DFT results

ZrAsBr [P3m1] by DFT-r2SCAN (remark: doubtful) => hole effective mass mh* harmonically averaged over directions 1.045 m_e
KNaY4Cu2S8 [Amm2] by DFT-PBEsol => hole effective mass mh* harmonically averaged over directions 0.643 m_e, GH 32.89 GPa, VRH Young's modulus 82.88 GPa, highest Gamma-point phonon wavenumber of the calculated cell 340.1 cm⁻¹, KY2CuS4–NaY2CuS4 mixing energy (Cmcm endmembers as reference) 1.625 meV atom⁻¹